Computed values

At the PBEsol level, FeAs2 (space group Pnnm) (-1.5% uniaxial strain along [100]) shows a distance from As to its farthest first-shell neighbor of 2.489 angstrom and an average transverse strain of 0.402 %.